DFT results

Calculations on stannite CdCu₂S₄Sn with r2SCAN meta-GGA yield a computed largest Eg near the Fermi energy of 0.466 eV and a computed HOMO-LUMO gap of 0.285 eV. In the lab, it shows a band gap of 1.24 eV (stannite, 300 K, direct, average or recommended value). With HISS+SOC, we obtain for the point defect Ga_Sb (3-fold site) in AsS₂Sb₂ (C2/m) (1 in 12) a computed largest Eg near the Fermi energy of 1.117 eV and a computed HOMO-LUMO gap of 1.117 eV.